Simulation summary

When the recoil ejection of TiO from the surface of initially bare TiN(100), then modified (N replaced by 2 O: 2.8 per nm²) (kick along the outward normal to the group TiO as a whole, which has 3 Ti-N and 2 Ti-O bonds to the surface and whose Ti lies 1.64 Å below the highest atom, 0.71 nm² cell at 0 K, one trajectory after a recoil of 6.981 eV) is calculated with r2SCAN molecular dynamics, the magnetic moment enclosed by the atom-centred spheres of the TiO at a simulation time of 152.31 fs is 1.12 μ_B.